- (2×1)-reconstructed Si(100) surface with each dimer atom capped by a single H, band of the Hf-O stretch of O bonded to C and Hf (one mode per cell) at the reacting site after the step Si-H* + Hf(MeCp)2Me(OMe) → Si-Hf(MeCp)2(OMe)* + CH4, cell area 1.2 nm²: GGA-PBEsol (remark: the product may have lower forms) harmonic wavenumber 477 cm-1
- amorphous oxide of In and Ga in the atomic ratio 2:1, In atom (bonded to 6 O at 2.03 to 2.57 Å), no defects, quench #8: r²SCAN with semicore states (remark: such values missed their lab check, which had only other elements; a learned potential made the glass) quadrupole coupling C_Q of ¹¹⁵In -415 MHz
- initially clean α-MoO<sub>3</sub>(010) surface after adsorption of 10.8 HCl molecules per nm², 1.29 nm² surface cell: r²SCAN+rVV10 (remark: a rebuilt layer, which a real surface needn't reach; from a provisional projection; the slab may be too thin) mean ICOHP of the intact back bonds to O before the modification (surface Mo bonded to 1 Cl of the added atoms) -5.58 eV, mean ICOHP of the intact back bonds to O after the modification (surface Mo bonded to 1 Cl of the added atoms) -6.75 eV
- anatase TiO<sub>2</sub>(001) surface hydroxylated with 4.7 singly coordinated (terminal) OH per nm², reaction O-H* + (O)2Ti(OiPr)2* → (O)3Ti(OiPr)* + iPrOH (later ligand exchange; following O-H* + Ti(OiPr)4 → O-Ti(OiPr)3* + iPrOH and then O-H* + O-Ti(OiPr)3* → (O)2Ti(OiPr)2* + iPrOH; the grafted Ti is bonded to two O of the surface), 1.28 nm² surface cell: RPBE//r²SCAN+rVV10 (remark: r2SCAN+rVV10 missed its lab check on barriers; may be largely strain) activation barrier (largest rise from a minimum to a saddle) 0.81 eV, reverse barrier (largest rise from a minimum to a saddle) 0.12 eV